DFT results

ordered BaSe₀.₇₅Te₀.₂₅ (I4/mmm, tetragonal), -0.5% [110] uniaxial strain / r²SCAN / strain-induced change in total energy: 0.136 meV per atom / applied uniaxial stress (σ > 0 for tension): -0.226 GPa
Ga₃Al₃TeSe₂S₃ (P31m, trigonal), (0001) plane strained biaxially by -2% / r2SCAN+D3(BJ) / strain-induced change in total energy: 7.966 meV per atom / mean in-plane stress (negative in compression): -2.707 GPa